Computed values

Formula; System; Theory; Remark; O 1s BE shift (initial state only) vs. mean O BE of the defect-free film [eV]; Initial-state contribution to the O 1s binding energy shift, referenced to the same atom with no defect present [eV]
amorphous InGaZnO4 of low density (5.53 g/cm³); "O atom (bonded to 2 In and 1 Ga; 3.09 Å from the defect) at interstitial H (charge +1; as a hydroxyl; nearest metals Ga at 2.3 Å, In at 2.8 Å, In at 2.9 Å, In at 3.2 Å and In at 3.3 Å)"; r2SCAN; "not checked against measurements; a learned potential made the glass; without the cell's charged background, about 0.2 eV higher per unit of positive charge; with the core hole its sign may differ"; -0.08; 0.15